Computed values

GeSi2N4 (Pm) (-1% biaxial strain in the (100) plane) was studied in RPBE, where its effective mass of electrons equals 0.43 m₀. A two-dimensional crystal of MoW3S7Te was studied in GFN1-xTB (tight binding), where its effective mass of electrons equals 0.57 m₀. Within TPSS, ZnMg3Te4 (P-43m, No. 215) (remark: doubtful) is found to have an effective mass of electrons of 0.18 m₀. Pb2TiSnO6 (Pmm2) (-0.75% biaxial strain in the (001) plane) was studied in LDA (remark: doubtful), where its effective mass of electrons equals 0.70 m₀. Ga2InScO6 (P3m1, No. 156) (+1% biaxial strain in the (0001) plane) was studied in mBJ, where its effective mass of electrons equals 0.36 m₀. Within BLYP+D3(BJ)-ATM, LuLa3O6 (Cm, No. 8) (remark: doubtful) is found to have an effective mass of electrons of 2.32 m₀. Within PBEsol+D3, BiSrO2I (Cmcm, No. 63) (-1.5% uniaxial strain along [100]) is found to have an effective mass of electrons of 0.52 m₀. Within PBEsol, Pb4Hg4S7Se (Cm) (remark: doubtful) is found to have an effective mass of electrons of 0.35 m₀. A two-dimensional crystal of Mo2S3Se was studied in GFN1-xTB (tight binding), where its effective mass of electrons equals 0.55 m₀. YSc2InN4 (P2/m) (+2.4% biaxial strain in the (001) plane) was studied in r2SCAN, where its effective mass of electrons equals 0.34 m₀. Within r2SCAN+D3(BJ), ZnSn2CdO4 (Imm2, No. 44) (at 3 GPa) is found to have an effective mass of electrons of 0.77 m₀. Within PBEsol, AlInSc2N4 (C2/m, No. 12) (+0.8% uniaxial strain along [100]) (remark: doubtful) is found to have an effective mass of electrons of 0.60 m₀.